Simulation summary

FeRuAl2 (space group I4/mmm) was studied in DFT (r2SCAN), where its resistivity–mean free path product along the worst axis equals 35.0 ×10⁻¹⁶ Ω m².
Within r2SCAN+U shifted to the HSE06 gap, CaLaMo2O6 (space group Pm) is found to have a real part of the complex refractive index at 589 nm of 2.01 and a direct optical absorption coefficient α at λ = 589 nm of 9.3 per μm.
The point defect Nb_Ti in Ba2TiS4 (space group P21/m) (defect formation energy minimized over growth conditions) was studied in r2SCAN+rVV10 with HSE06 band edges (remark: further charges may be stable), where its formation energy E_f of the defect with charge -1 for a Fermi level at the top of the valence band equals 4.22 eV.
CsHgFe2Cl8 (space group C2) was studied in hybrid DFT (HSE06), where its calculated Eg equals 0.3 eV.
Within r2SCAN+rVV10, AuSbTe (space group P3m1) is found to have an electric field gradient (EFG) Vzz at gold nuclei of 1.25 ×10²¹ V/m², an asymmetry parameter of the electric field gradient at Au of 0.00, a magnitude of e²qQ/h at the Au site of 16.5 MHz and a highest NQR transition frequency for Au of 8.27 MHz.
MFM-300(V) (C16H8O10V2) was studied in r2SCAN+SOC, where its magnetic anisotropy energy density equals -0.0003 MJ/m³ and its magneto-crystalline anisotropy energy E_MCA equals -0.0006 meV per magnetic atom.
La6Au2S (space group P21/c) was studied in DFT (r2SCAN), where its electric field gradient (EFG) Vzz at gold nuclei equals 23.9 ×10²¹ V/m², its asymmetry parameter of the electric field gradient at Au equals 0.45, its magnitude of e²qQ/h at the Au site equals 316 MHz and its highest NQR transition frequency for Au equals 163 MHz.
AgCuFeO4 (space group C2/m) was studied in r2SCAN+SOC, where its orbital moment of Fe with magnetisation in the [0.93 0 1] direction equals 0.004 Bohr magnetons and its orbital moment μL of Fe for b-axis magnetisation equals 0.021 Bohr magnetons.
Within DFT (r2SCAN), Nb2Ir2In (space group P4/mbm) is found to have a magnitude of e²qQ/h at the Ir site of 204 MHz and a highest NQR transition frequency for Ir of 111 MHz.
Within HSE06 with a spin-orbit shift, 1L-ZrNCl/1L-BiClTe is found to have a calculated band gap Eg of the bottom layer of 1.337 eV and a calculated band gap Eg of the top layer of 2.881 eV.
The 197Au Mössbauer parameters of GdAuAs2 (space group Pnma) was studied in DFT (r2SCAN), where its quadrupole splitting ΔEQ of Au equals 1.30 mm/s, its electric field gradient (EFG) Vzz at gold nuclei equals 12.2 ×10²¹ V/m² and its asymmetry parameter of the electric field gradient at Au equals 0.17.
Within HSE06+SOC, 3R-CaGe2 is found to have a Seebeck coefficient at zero doping and T = 300 K of -23 μV K⁻¹, a Seebeck coefficient at zero doping and T = 600 K of -39 μV K⁻¹ and a Seebeck coefficient at zero doping and T = 900 K of -48 μV K⁻¹.